r2SCAN meta-GGA run on B4Ir3Mg [Cmcm, orthorhombic] finished: iridium 5d occupation number per atom = 7.8, occupied Ir 5d band center relative to the Fermi level = -4.62 eV, boron 2p occupation number per atom = 2.5, occupied B 2p band center relative to the Fermi level = -5.66 eV
r2SCAN meta-GGA run on BiCd2NaO4 [I-4m2, tetragonal] finished: oxygen 2p occupation number per atom = 5.2, O 2p-band center vs. VBM (occupied states) = -3.35 eV